- AcGeTe6 [Cm], wavelength: 633, thickness: 10: r2SCAN+D4, for the best-conducting or the mean polarisation energy of the lowest-lying plasmon mode for the most conducting or the mean polarization 16.16 eV
- PbCl2-type ZrSb₂: r2SCAN, for the best-conducting or the mean polarisation energy of the lowest-lying plasmon mode for the most conducting or the mean polarization 16.84 eV
- ordered Ba₀.₅Ca₀.₅NbO₃ [No. 44]: r2SCAN, for the best-conducting or the mean polarisation energy of the lowest-lying plasmon mode for the most conducting or the mean polarization 2.07 eV
- ordered Mg₂.₅Hg₀.₅In₁.₅Al₀.₅ [No. 99]: r2SCAN, for the best-conducting or the mean polarisation energy of the lowest-lying plasmon mode for the most conducting or the mean polarization 12.09 eV
- C1 Hf4 N3 [No. 65]: r2SCAN, for the best-conducting or the mean polarisation energy of the lowest-lying plasmon mode for the most conducting or the mean polarization 2.92 eV
- Ba2IrC2 [P-3m1], wavelength: 633, thickness: 10: PBE, for the best-conducting or the mean polarisation energy of the lowest-lying plasmon mode for the most conducting or the mean polarization 10.40 eV
- ordered Mg₀.₇₅Hg₀.₂₅ [No. 194]: r2SCAN, for the best-conducting or the mean polarisation energy of the lowest-lying plasmon mode for the most conducting or the mean polarization 10.32 eV
- Na1 Nb2 O6 Ta2 [No. 123]: r2SCAN+rVV10, for the best-conducting or the mean polarisation energy of the lowest-lying plasmon mode for the most conducting or the mean polarization 12.71 eV
- KNa2Mg2Sb4 [P4/nmm]: r2SCAN, for the best-conducting or the mean polarisation energy of the lowest-lying plasmon mode for the most conducting or the mean polarization 2.34 eV
- CaPd2Zn2 [I4/mmm]: r2SCAN, for the best-conducting or the mean polarisation energy of the lowest-lying plasmon mode for the most conducting or the mean polarization 6.91 eV
- Ca1 Ge2 Ni2 [No. 139]: r2SCAN, for the best-conducting or the mean polarisation energy of the lowest-lying plasmon mode for the most conducting or the mean polarization 16.06 eV
- Ca1 Pt1 Sr1 [No. 62], wavelength: 633, thickness: 10: PBEsol, for the best-conducting or the mean polarisation (remark: above a zero of ε1 at 0.37 eV that is too damped to count) energy of the lowest-lying plasmon mode for the most conducting or the mean polarization 8.44 eV
- Au1 Pd2 Y1 [No. 123], wavelength: 633, thickness: 10: r2SCAN, for the best-conducting or the mean polarisation energy of the lowest-lying plasmon mode for the most conducting or the mean polarization 8.55 eV
- F6 I2 W1 [No. 65]: r2SCAN, for the best-conducting or the mean polarisation energy of the lowest-lying plasmon mode for the most conducting or the mean polarization 3.72 eV
- Cd1 In1 Mg2 [No. 139]: r2SCAN, for the best-conducting or the mean polarisation energy of the lowest-lying plasmon mode for the most conducting or the mean polarization 10.73 eV
- Au2 Ba1 [No. 191]: r2SCAN, for the best-conducting or the mean polarisation energy of the lowest-lying plasmon mode for the most conducting or the mean polarization 7.18 eV
- Ga3 Mg5 [No. 193]: r2SCAN, for the best-conducting or the mean polarisation energy of the lowest-lying plasmon mode for the most conducting or the mean polarization 12.95 eV
- Ca1 Lu1 Ni2 P2 [No. 194]: r2SCAN, for the best-conducting or the mean polarisation energy of the lowest-lying plasmon mode for the most conducting or the mean polarization 16.99 eV
- As2 K2 Mo1 [No. 148]: r2SCAN, for the best-conducting or the mean polarisation (remark: above a zero of ε1 at 0.99 eV that is too damped to count) energy of the lowest-lying plasmon mode for the most conducting or the mean polarization 5.17 eV
- Ga1 Mg3 [No. 139]: r2SCAN, for the best-conducting or the mean polarisation energy of the lowest-lying plasmon mode for the most conducting or the mean polarization 12.36 eV
- In4 Li1 Pt4 [No. 166]: r2SCAN, for the best-conducting or the mean polarisation energy of the lowest-lying plasmon mode for the most conducting or the mean polarization 11.98 eV
- Au2BiP2 [Cmcm]: r2SCAN, for the best-conducting or the mean polarisation energy of the lowest-lying plasmon mode for the most conducting or the mean polarization 17.11 eV
- C3 In2 Zr5 [No. 166]: r2SCAN, for the best-conducting or the mean polarisation energy of the lowest-lying plasmon mode for the most conducting or the mean polarization 15.84 eV
- CeMg2Si2-type BaPd₂As₂: r2SCAN+rVV10, for the best-conducting or the mean polarisation energy of the lowest-lying plasmon mode for the most conducting or the mean polarization 12.53 eV
- Al1 Li2 Sn1 [No. 123]: r2SCAN, for the best-conducting or the mean polarisation energy of the lowest-lying plasmon mode for the most conducting or the mean polarization 13.27 eV
- Pb5 S8 Zn8 [No. 156]: r2SCAN, for the best-conducting or the mean polarisation (remark: above a zero of ε1 at 3.22 eV that is too damped to count) energy of the lowest-lying plasmon mode for the most conducting or the mean polarization 15.78 eV
- Na5BaHg2 [P4/mmm]: r2SCAN+rVV10, for the best-conducting or the mean polarisation energy of the lowest-lying plasmon mode for the most conducting or the mean polarization 6.62 eV
- C8 K1 [No. 160]: r2SCAN+rVV10, for the best-conducting or the mean polarisation energy of the lowest-lying plasmon mode for the most conducting or the mean polarization 2.24 eV
- ordered Mg₀.₅Cd₀.₅ [No. 221]: r2SCAN+rVV10, for the best-conducting or the mean polarisation energy of the lowest-lying plasmon mode for the most conducting or the mean polarization 9.06 eV
- Cd2 In1 Sr1 [No. 140], wavelength: 532, thickness: 10: r2SCAN, for the best-conducting or the mean polarisation energy of the lowest-lying plasmon mode for the most conducting or the mean polarization 8.76 eV
- C1 N4 Si2 Ta2 [No. 164]: r2SCAN+rVV10, for the best-conducting or the mean polarisation energy of the lowest-lying plasmon mode for the most conducting or the mean polarization 1.95 eV
- Ac1 Bi1 Br1 [No. 63], wavelength: 633, thickness: 10: r2SCAN, for the best-conducting or the mean polarisation energy of the lowest-lying plasmon mode for the most conducting or the mean polarization 11.33 eV, photon energy at which the imaginary part of the interband dielectric function reaches 1 (highest-conductivity polarization or polarization average) 0.33 eV